Calculated properties

short-circuited Mo(110)/wurtzite AlN(0001)/Mo(110) capacitor, 10 cation planes thick, bcc Mo strained to fit the film, abrupt single-domain model, at the interface that the polarization points away from by r2SCAN+rVV10 (remark: not checked against measurements) => areal density of contacts between nitrogen in the film and molybdenum in the electrode 21.6 per nm², minimum distance between N in the film and Mo in the electrode 2.16 angstrom, average N(film)–Mo(electrode) contact distance 2.39 angstrom, areal density of contacts between aluminum in the film and molybdenum in the electrode 21.6 per nm², minimum distance between Al in the film and Mo in the electrode 2.72 angstrom, average Al(film)–Mo(electrode) contact distance 2.97 angstrom
short-circuited Mo(110)/wurtzite GaN(0001)/Mo(110) capacitor, 8 cation planes thick, bcc Mo strained to fit the film, abrupt single-domain model, at the interface that the polarization points away from by r2SCAN+rVV10 (remark: not checked against measurements) => areal density of contacts between nitrogen in the film and molybdenum in the electrode 20.5 per nm², minimum distance between N in the film and Mo in the electrode 2.13 angstrom, average N(film)–Mo(electrode) contact distance 2.37 angstrom, areal density of contacts between gallium in the film and molybdenum in the electrode 20.5 per nm², minimum distance between Ga in the film and Mo in the electrode 2.76 angstrom, average Ga(film)–Mo(electrode) contact distance 3.03 angstrom